Computed values

Task: estimate the MACE-MPA-0 (machine-learned potential) result for MnHg3Se4 (P-43m, No. 215) ((111) plane strained biaxially by +0.5%).
Answer: atomic volume 29.8 A^3/atom

Q: What does MACE-MPA-0 (machine-learned potential) give for Ba4Zn2Al (R-3m, No. 166)?
A: The elastic constant C44 is 11.57 GPa, the Poisson's ratio (Hill) is 0.258, the v_L (polycrystal) is 2.826 km/s, the shear sound speed (polycrystalline) is 1.615 km/s and the elastic Debye temperature θ_D is 157.1 K.

Q: What does DFT-PBEsol give for Eu6FeCoC8 (P-1, No. 2) (remark: doubtful)?
A: The atomic volume is 15.4 A^3/atom.

Task: estimate the BEEF-vdW result for Pd4Tl3 (R-3, No. 148).
Answer: density of states within about 0.4 eV of the Fermi energy 0.415 states/eV per atom